Crystal & Symmetry & Method & E_form [eV per atom] \\
\hline
Sn₂ZrHf₂S₁₀ & Cm & r2SCAN+rVV10 & -1.3 \\
In₂Pt & I4/mcm & PBEsol & -0.4 \\